Within HSE, Al on Si's site next to Pt on Si's site in diamond cubic Si in Fd-3m (in its lowest form at each charge) is found to have a defect relaxation volume in charge state +1 at E_F = E_VBM of 3.6 Å^3, a V_rel (q = +1, E_F = CBM) of 0.7 Å^3, a strain derivative of the defect formation energy, dE_f/dε, for biaxial tension in the (001) plane, q = +1, E_F at the VBM of -27 meV/%, a dE_f/dε for uniaxial stress ∥ [110] (ε > 0 in tension, q = +1, E_F = E_VBM, min. over orientations) of -21 meV/% and a max ∂E_form/∂ε for [110] uniaxial stress, tension positive, maximum taken over orientations, charge state q = +1, ε_F = VBM of -5 meV/%.